orthorhombic SrLaPt [Pmmn, no. 59]; r2SCAN+rVV10; elastic modulus c11: 51.0 GPa; elastic modulus c12: 26.0 GPa; elastic modulus c13: 15.9 GPa; elastic modulus c22: 80.7 GPa; elastic modulus c23: 12.2 GPa; elastic modulus c33: 24.4 GPa
monoclinic NaLaMgTeO₆ [P2₁/m, no. 11]; r²SCAN; 5d orbital population per La atom (occupied states): 1.1; DOS-weighted average of E − E_VBM over occupied La 5d states: -2.43 eV; 4f orbital population per La atom (occupied states): 0.2; DOS-weighted average of E − E_VBM over occupied La 4f states: -1.50 eV; 5s orbital population per Te atom (occupied states): 0.6; DOS-weighted average of E − E_VBM over occupied Te 5s states: -8.95 eV
orthorhombic Mn₂CrNpO₈ [Cmm2, no. 35]; HSE; magnitude of the largest Mn magnetic moment within atomic spheres: 3.35 μB; magnitude of the largest Cr magnetic moment within atomic spheres: 2.34 μB; magnitude of the largest Np magnetic moment within atomic spheres: 1.01 μB
monoclinic BaSr₂Sn₃O₉ [C2, no. 5]; HSE; theoretical minimum direct band gap: 3.23 eV; theoretical band gap including spin-orbit coupling: 3.18 eV; theoretical SOC-corrected minimum direct gap: 3.23 eV
tetragonal Ca₃Mg₂In [P4/mmm, no. 123]; r²SCAN; energy width ΔE of the hyperbolic window: 0.00 eV; average interband ε₂ between 800 and 2500 nm: 16
tetragonal Sr₂Nb₅O₉ [P4/mmm, no. 123]; r²SCAN; mean atoms-in-molecules (AIM) charge on Sr: 1.66 e; mean atoms-in-molecules (AIM) charge on Nb: 1.75 e; mean atoms-in-molecules (AIM) charge on O: -1.34 e
rhombohedral Ba₂GaTaO₆ [R3̄m, no. 166]; r²SCAN; bulk modulus divided by modulus of rigidity: 2.02; longitudinal sound velocity: 5.59 km s⁻¹; S-wave velocity V_S: 3.05 km s⁻¹; Debye sound velocity v_D: 3.41 km s⁻¹; θ_Debye: 422 K; theoretical minimum κ_L: 1.1 W/(m·K)
Ti4CP2 [Pbam]; r²SCAN; elastic modulus c44: 85.0 GPa; elastic modulus c55: 116 GPa; elastic modulus c66: 105 GPa
tetragonal Nd₂WC₂ [P4₂/mnm, no. 136]; r²SCAN (remark: 4f levels left out); theoretical band gap including spin-orbit coupling: 0.00 eV
rhombohedral RbLaIn₂Br₆ [R3, no. 146]; r2SCAN+rVV10; nearest-neighbour La–Br distance: 2.93 Å; nearest-neighbour In–Br distance: 3.14 Å; nearest-neighbour Rb–Br distance: 3.30 Å
K3Y2US6 [C2/m]; r2SCAN+rVV10; nearest-neighbour Y–S distance: 2.77 Å; nearest-neighbour U–S distance: 2.83 Å; nearest-neighbour K–S distance: 3.14 Å
orthorhombic YAl₂Sn₂ [Cmcm, no. 63]; r²SCAN; Al–Al nearest-neighbor distance: 2.72 Å; nearest-neighbour Al–Sn distance: 2.97 Å; Sn–Sn nearest-neighbor distance: 3.10 Å; nearest-neighbour Y–Sn distance: 3.12 Å
rhombohedral Ba₂AgAs [R3̄m, no. 166]; r2SCAN+rVV10 shifted to the HSE06 gap; refractive index extrapolated to infinite wavelength: 3.09; ion-clamped dielectric constant: 9.53; refractive index at 589 nm: 4.14; long-wavelength Δn: 0.083; birefringence Δn at 589 nm: 0.070; direct absorption onset at α = 1 μm⁻¹: 1.21 eV
tetragonal SrCa₁₄Mg [P4/mmm, no. 123]; r²SCAN; bulk modulus K: 18 GPa
Ti8Zn2C3N3 [P-3m1]; r²SCAN; interband part of Im ε(ω) at a photon energy of 0.5 eV: 55; interband part of Im ε(ω) at a photon energy of 0.75 eV: 48; interband part of Im ε(ω) at a photon energy of 1 eV: 34; interband part of Im ε(ω) at a photon energy of 1.25 eV: 30; interband part of Im ε(ω) at a photon energy of 1.5 eV: 24; interband part of Im ε(ω) at a photon energy of 2 eV: 18
orthorhombic NaLi₂I₂Br [Cmc2₁, no. 36]; HSE; theoretical band gap: 5.16 eV